formula & symmetry & method & result \\
\hline
Sc$_3$RbCu$_2$O$_6$ & C2/m, #12 & AK13 & extinction coefficient κ (λ = 193 nm) 1.290; direction-averaged n(0) 2.077 \\
LiSrAs & P63/mmc & DFT-PBEsol & extinction coefficient κ (λ = 193 nm) 1.935 \\
ScSeCl & F-43m & DFT-PBEsol & extinction coefficient κ (λ = 193 nm) 1.127; optical birefringence (extraordinary minus ordinary) 0.000 \\
K$_2$Rb$_2$SSe & P4mm, #99 & DFT-PBEsol & extinction coefficient κ (λ = 193 nm) 0.996; direction-averaged n(0) 1.922 \\